DFT (r2SCAN) run on a-GaZnO (Ga:Zn = 1:1), O atom (bonded to 2 Ga and 1 Zn; 3.54 Å from the defect) at an O vacancy with one H 2.5 Å away (charge -1; as H on metal; the missing O was bonded to 1 Ga and 2 Zn; the metals nearest to the vacant site are Ga at 1.6 Å, Zn at 1.7 Å, Zn at 2.2 Å, Ga at 2.9 Å and Ga at 3.3 Å) (remark: such values missed their lab check; a learned potential made the glass; metals trap two of the electrons) finished: C_Q (e²qQ/h) of ¹⁷O = 3.98 MHz, EFG asymmetry parameter η = 0.32
LAK on r²SCAN geometries run on a-InGaO (In:Ga = 1:2), O atom (bonded to 3 Ga; 2.44 Å from the defect) at interstitial H (charge -1; as H on metal; nearest metals Ga at 1.6 Å, Ga at 2.0 Å, Ga at 2.9 Å, Ga at 3.0 Å and In at 3.1 Å) (remark: such values missed their lab check; a learned potential made the glass; usually not the lowest form at this charge; the sign means little, as η is near 1) finished: C_Q (e²qQ/h) of ¹⁷O = -4.72 MHz
DFT (r2SCAN) run on a-InZnO (In:Zn = 5:1), O atom (bonded to 3 In and 1 Zn; 2.85 Å from the defect) at interstitial H (charge -1; as H on metal; nearest metals In at 1.9 Å, In at 1.9 Å, In at 3.1 Å, In at 3.3 Å and Zn at 3.4 Å) (remark: such values missed their lab check; a learned potential made the glass; usually not the lowest form at this charge) finished: C_Q (e²qQ/h) of ¹⁷O = -1.75 MHz, EFG asymmetry parameter η = 0.35
HSE06 on r²SCAN geometries run on a-GaZnO (Ga:Zn = 2:1), O atom (bonded to 3 Ga at 1.85 to 1.96 Å), defect-free, quenched sample 6 (remark: such values missed their lab check; a learned potential made the glass) finished: C_Q (e²qQ/h) of ¹⁷O = 4.58 MHz